Simulation summary

crystal & symmetry & functional & E$_{ad}$ (intact CO, r2SCAN) [eV] \\
\hline
Th$_3$AsSe$_2$(103) slab & Immm, No. 71 & r2SCAN & -1.73 \\